Calculated properties

1. amorphous phase of InGaZnO4, reaction Ga-O + CH3OH → Ga-OCH3 + H-O of one molecule with one Ga-O bond, at one 1.84 Å bond picked for a low transition state, with the attacked Ga bonded to 4 O, and the leaving O to 3 Ga at angles of 114° and 152° to the bond: r2SCAN+rVV10 (remark: not checked against measurements; a learned potential made the glass; the search is unsure in glasses with a metal) insertion energy of the intact molecule from the gas phase to a site beside the bond in the empty glass 0.35 eV
2. amorphous phase of Ga2O3, reaction Ga-O + H2 → Ga-H + H-O of one molecule with one Ga-O bond, at one 1.87 Å bond picked as typical, with the attacked Ga bonded to 4 O, and the leaving O to 3 Ga at angles of 111° and 121° to the bond: rev-vdW-DF2 on r2SCAN+rVV10 geometries (remark: not checked against measurements; a learned potential made the glass; other bonds change too; the search is unsure in glasses with a metal) insertion energy of the intact molecule from the gas phase to a site beside the bond in the empty glass 1.02 eV
3. amorphous phase of GeS2, reaction Ge-S + NH3 → Ge-NH2 + H-S of one molecule with one Ge-S bond, at one 2.23 Å bond picked as typical, with the attacked Ge bonded to 4 S, and the leaving S to 2 Ge at an angle of 109° to the bond: PBE0-D3(BJ) on r2SCAN+rVV10 geometries (remark: not checked against measurements; a learned potential made the glass) insertion energy of the intact molecule from the gas phase to a site beside the bond in the empty glass 0.11 eV
4. amorphous phase of GeO2, reaction Ge-O + HCl → Ge-Cl + H-O of one molecule with one Ge-O bond, at one 1.75 Å bond picked as typical, with the attacked Ge bonded to 4 O, and the leaving O to 2 Ge at an angle of 126° to the bond: rev-vdW-DF2 on r2SCAN+rVV10 geometries (remark: not checked against measurements; a learned potential made the glass) insertion energy of the intact molecule from the gas phase to a site beside the bond in the empty glass -0.25 eV
5. Si-rich a-SiN:H with 13 at.% H (Si52N56H16 model), reaction Si-H + NH3 → Si-NH2 + H2 of one molecule with one Si-H bond, at one 1.48 Å bond picked as typical, with the attacked Si bonded to H at 1.48, N at 1.75, N at 1.76 and Si at 2.25 Å, and the leaving H to 1 Si: PBE0-D3(BJ) on r2SCAN+rVV10 geometries (remark: not checked against measurements; the glass is a bond-switching model) insertion energy of the intact molecule from the gas phase to a site beside the bond in the empty glass -0.46 eV
6. amorphous phase of La2Hf2O7, reaction Hf-O + H2 → Hf-H + H-O of one molecule with one Hf-O bond, at one 1.98 Å bond picked for a low transition state, with the attacked Hf bonded to 6 O, and the leaving O to 1 Hf and 2 La at angles of 106° and 128° to the bond: r2SCAN+rVV10 (remark: not checked against measurements; a learned potential made the glass; the search is unsure in glasses with a metal; the energy may include a settling of the glass) insertion energy of the intact molecule from the gas phase to a site beside the bond in the empty glass 0.21 eV
7. organosilicate glass (SiCOH) with CH3/Si = 1/3 (Si30C10O55H30 model), reaction Si-CH3 + HBr → Si-Br + CH4 of one molecule with one Si-CH3 bond, at one 1.83 Å bond picked for a low transition state, with the attacked Si bonded to 3 O and 1 C, and the leaving C to 3 H and 1 Si at angles of 110°, 110° and 112° to the bond: r2SCAN on r2SCAN+rVV10 geometries (remark: not checked against measurements; the glass is a bond-switching model) insertion energy of the intact molecule from the gas phase to a site beside the bond in the empty glass 0.01 eV
8. amorphous phase of GeSe, reaction Ge-Ge + H2S → Ge-SH + H-Ge of one molecule with one Ge-Ge bond, at one 2.72 Å bond picked as typical, with the attacked Ge bonded to 2 Se and 1 Ge, and the leaving Ge to 2 Se and 2 Ge at angles of 114°, 115° and 127° to the bond: rev-vdW-DF2 on r2SCAN+rVV10 geometries (remark: not checked against measurements; a learned potential made the glass; other bonds change too; includes a lasting rearrangement of the glass) insertion energy of the intact molecule from the gas phase to a site beside the bond in the empty glass 0.83 eV